Simulation summary

r2SCAN predicts that the tetragonal BaCaZn(110) surface (P4/mmm) (thickness t = 10.9 Å) has a surface energy of 0.44 J/m2.
LDA predicts that the tetragonal HfTaMn2(110) surface (P4/mmm) (thickness t = 8.7 Å) has a density of states within about 0.2 eV of the Fermi level of 1.079 states/eV per atom, a spin polarisation near the Fermi level of -27.81 % and a largest spin moment on one atom of 1.455 μB.